Computed values

Within HSE06@PBE, AgReO4 (I41/a) is found to have a theoretical energy band gap of 3.8 eV.
ordered Hf0.5Zr0.5O2 (Pc, monoclinic) (at p = 8 GPa) was studied in GLLB-SC, where its theoretical energy band gap equals 7.2 eV.
Within HSE06@PBE, alpha-lead monoxide is found to have a theoretical energy band gap of 2.0 eV. As measured, PbO (P4/nmm) has a band gap of 1.96 eV (α, direct).
ordered In1.5Ga0.5S3 (R3, rhombohedral) (biaxial ε_∥ = +1.5%, (0001) plane) was studied in HSEsol, where its theoretical energy band gap equals 1.1 eV.
Within HSE06@PBE, BaAl2HfO6 (Imm2, orthorhombic) is found to have a theoretical energy band gap of 5.7 eV.
Within PBE0@PBE, InAlP2 (P3m1) (+2% biaxial strain in the (11-20) plane, other dimensions held) is found to have a theoretical energy band gap of 2.7 eV. Measurements on Al0.5In0.5P (alloy, F-43m) find a smallest direct gap of 2.61 eV (film, 6e+17 carriers per cm³, p-type cladding layer in laser structure, photoreflectance).
InLi3H8N4 (I-4) was studied in HSE06@PBE, where its theoretical energy band gap equals 2.1 eV.
Within PBE0@PBE, ordered Rb0.5Na0.5LiO (Pmn21, orthorhombic) is found to have a theoretical energy band gap of 3.8 eV.
α-quartz silicon dioxide was studied in PBE0, where its theoretical energy band gap equals 8.3 eV. Experiment gives SiO2 (P3221) a band gap of 9.0 eV (quartz, approximate).
Within PBE, a 2D sheet of GeSb2Se4 (uniaxial ΔL/L_0 = -2% along the in-plane direction orthogonal to a shortest lattice vector) (remark: doubtful: the gap is so narrow that the bands may be crossed or inverted) is found to have a theoretical energy band gap of 0.1 eV.
Within revPBE+D3(BJ), a sheet of AuCl is found to have a theoretical energy band gap of 2.1 eV.
Within r²SCAN, 2H-tungsten telluride is found to have a theoretical energy band gap of 0.9 eV. When WTe2 (1T') is measured, the band gap is 0.06 eV (monolayer, film, epitaxial, approximate, spin-orbit gap, STS and ARPES).